Task: estimate the r2SCAN meta-GGA result for a Si vacancy near the interface of Si3N4 on Si(111) (4.6 Å into the Si from interface 1, at a site bonded to 4 Si) (remark: one site in one model; shallow levels aren't counted; a nearby site is lower; a lower state of another sort isn't counted).
Answer: thermodynamically stable charge state with the Fermi level at the Si valence band maximum 0.00 e and stable charge state at the Si CBM -1 e

Q: What does dielectric-dependent range-separated hybrid r2SCAN give for free-standing GaSe monolayer with an K adatom (remark: depends on the cell's size; one charge is never the lowest (negative U); such values missed their lab check)?
A: The (0/1−) defect level above the top of the valence band is 2.89 eV, the (0/1−) defect level below the bottom of the conduction band is 0.85 eV and the Fermi-level position of the 0/-1 charge-state transition, with the vacuum level as zero is -3.91 eV.

Q: What does rev-vdW-DF2 give for the band of the Mo-O stretch of O bonded to Mo (one mode per cell) at the reacting site after the step O-MoOCl3* + NH3 → O-MoOCl2(NH2)* + HCl (earlier: MoOCl4 binds at O-H and loses Cl as HCl) on Q³ α-cristobalite SiO₂(101) surface (4.9 SiOH nm⁻²) (A_cell = 1.6 nm²) (remark: the product may have lower forms)?
A: The mean internuclear distance r of the bonds taking part in the stretch is 1.666 Å.

Task: estimate the PBEsol on HSE06 geometries result for the boron–phosphorus complex (B_C–P_Si) in 4H-SiC (4H polytype, charge +1, spin 1/2, on the quasi-cubic site of C and the quasi-cubic site of Si, about C1 symmetry, nucleus: P with 3 C at 1.82 Å and 1 B at 1.87 Å, part of the defect, 1.87 Å from the atom with the most spin) (remark: the isotropic part lacks core polarization; in a test radical the isotropic part was over 25% off the all-electron value).
Answer: isotropic component of the phosphorus-31 hyperfine tensor -26.8 MHz and dipolar ³¹P hyperfine coupling T (A∥ = A_iso + 2T) -0.95 MHz